{"formula": "tungsten iron boride (WFeB)", "sg": "Pnma, No. 62", "case": "(210) face", "xc": "r2SCAN", "workfunction [eV]": 4.94}
{"formula": "niobium vanadium silicide (Nb₄V₂Si₅)", "sg": "Ibam, No. 72", "case": "(101) face", "xc": "r2SCAN", "workfunction [eV]": 4.14}
{"formula": "ruthenium silicide (Ru₂Si)", "sg": "Pnma, No. 62", "case": "(010) face", "xc": "r²SCAN+rVV10", "workfunction [eV]": 4.89}
{"formula": "calcium chromium sulfide (Ca₃CrS₅)", "sg": "P6₃/mcm, No. 193", "case": "(101̄0) face", "xc": "r2SCAN", "workfunction [eV]": 3.13}
{"formula": "WC-type HfS", "sg": "P-6m2", "case": "(0001) surface", "xc": "r2SCAN", "workfunction [eV]": 5.02}
{"formula": "Sc-Ir compound Sc₃Ir", "sg": "Pnma, No. 62", "case": "(010) face", "xc": "r2SCAN", "workfunction [eV]": 2.97}
{"formula": "holmium sulfide (Ho₃S₂)", "sg": "R3̄m, No. 166", "case": "(011̄5) face", "xc": "r2SCAN", "workfunction [eV]": 2.90}
{"formula": "Cu₂BS₃", "sg": "Cmc2₁, No. 36", "case": "(100) face", "xc": "r2SCAN", "workfunction [eV]": 5.46}
{"formula": "lanthanum copper antimonide (LaCu₂Sb₂)", "sg": "P4/nmm, No. 129", "case": "(111) face", "xc": "r²SCAN+rVV10", "workfunction [eV]": 3.83}
{"formula": "TaGe2", "sg": "P6222", "case": "(10-10) surface", "xc": "r2SCAN", "workfunction [eV]": 4.27}
{"formula": "lanthanum zinc silicide (La₃ZnSi₃)", "sg": "Cmcm, No. 63", "case": "(011) face", "xc": "r2SCAN", "workfunction [eV]": 2.59}
{"formula": "Sc₅Si₂S₂", "sg": "Cmce, No. 64", "case": "(100) face", "xc": "r2SCAN", "workfunction [eV]": 3.39}